First-principles data

According to r²SCAN+rVV10 shifted to the HSE06 gap, Au2 Br4 Zn1 (#121) has a long-wavelength limit of the optical refractive index n_∞ of 2.16, an electronic part of the relative permittivity (ε_el) of 4.66, an optical constant n at 589 nm of 2.34, a Δn (long-wavelength limit) of 0.029, a birefringence value (Δn) at λ = 589 nm of 0.009 and a lowest photon energy with direct absorption coefficient α_dir ≥ 1 μm⁻¹ of 1.92 eV.

According to r²SCAN, AgInTeS4 (Imma) has a bulk modulus B of 65 GPa.

According to r²SCAN, Ni3CuC (Pm-3m) has a spectral reflectance R(λ) at 450 nm of 43 %, a spectral reflectance R(λ) at 550 nm of 59 %, a spectral reflectance R(λ) at 633 nm of 53 % and a spectral reflectance R(λ) at 650 nm of 51 %.

At the r²SCAN+U+rVV10 level, Co1 Cs1 I4 Li1 (#11) shows a V_zz(Cs) of -1.11 ×10²¹ V/m², an EFG asymmetry parameter η at the Cs site of 0.47, a magnitude of C_Q(Cs) of 0.092 MHz, a highest-frequency Cs NQR line of 0.019 MHz, a V_zz(Li) of -0.008 ×10²¹ V/m² and an EFG asymmetry parameter η at the Li site of 0.92.

At the r²SCAN level, CoPd6Au (P4/mmm) shows a lightness in the CIE L*a*b* color space of 86, a color coordinate a* of 0.00, a b* value of 3 and a CIELAB chroma C* of 3.

At the r²SCAN level, K2 O4 Se1 (#70) shows an E_above_hull of 14 meV/atom, a cohesion energy of 3.76 eV per atom and a calculated density of 2.87 g/cm^3. Experiment gives K2 O4 Se1 (phase not stated) a density of 3.066 g/cm³ (293 K, orthorhombic).

According to r²SCAN+rVV10, C11H11NO5Zn (P21) has a NN H–O separation of 0.99 angstrom, a NN N–H separation of 1.03 angstrom, a NN H–C separation of 1.08 angstrom, a NN C–O separation of 1.25 angstrom, a nearest-neighbour C–C distance of 1.39 angstrom and a NN Zn–O separation of 1.93 angstrom.

According to r²SCAN, NaYW2O8 (I-4) has a DOS effective mass m_d* of the conduction band of 4.0 m0, a N_c at 300 K of 2e+20 cm^-3, an energy separation between the two lowest conduction bands of 0.42 eV, a hole effective mass of 3.5 m0, a m_dh* of 7.4 m0 and a N_V (300 K) of 5.1e+20 cm^-3.

According to r²SCAN, Hf1 N4 Na2 Np1 (#10) has a NN Np–N separation of 2.11 angstrom, a NN Hf–N separation of 2.19 angstrom and a NN Na–N separation of 2.54 angstrom.

At the r²SCAN+rVV10 level, C30H34N8O8 (#2) shows a calculated E_g^dir of 2.76 eV.

At the r²SCAN level, Ga2 Ir1 Rh1 Y1 (#119) shows a N(E_F) of 0.40 per eV per atom.

At the HSE level, Mo2 S4 V1 (#15) shows a calculated E_g^dir of 1.12 eV.

According to r²SCAN+rVV10, Li1 S3 Th1 Tl1 (#63) has a V_zz(Th) of -19.7 ×10²¹ V/m², an EFG asymmetry parameter η at the Th site of 0.90, a magnitude of C_Q(Th) of 1478 MHz and a highest-frequency Th NQR line of 397 MHz.

At the r²SCAN level, Sr2Si2O5(OH)2·H2O (#43) shows a volume per atom of 11.4 Å³/atom.

At the r²SCAN level, Au2 Cu1 Hf2 Sc1 Zn3 (#38) shows an average atomic basin volume of scandium from Bader analysis of 11.0 Å³, an average atomic basin volume of hafnium from Bader analysis of 14.3 Å³, an average atomic basin volume of copper from Bader analysis of 16.2 Å³, an average atomic basin volume of gold from Bader analysis of 25.4 Å³ and an average atomic basin volume of zinc from Bader analysis of 16.0 Å³.

At the r²SCAN with spin–orbit coupling level, In1 N1 O1 Zn1 (#26) shows a valence-band spin splitting Δ_v of 13 meV and a magnitude of the conduction-band spin splitting of 0.00 meV.